First-principles data

| formula | space group | case | theory | remark | E$_{form}$ [eV] |
|---|---|---|---|---|---|
| triclinic MnAgLi$_2$Cl$_6$ | P1 | neutral point defect Cl$_\text{i}$, 30 atoms per supercell, pure elements as reference | r2SCAN+rVV10 | doubtful: it includes the strain energy of another functional's geometry | 1.37 |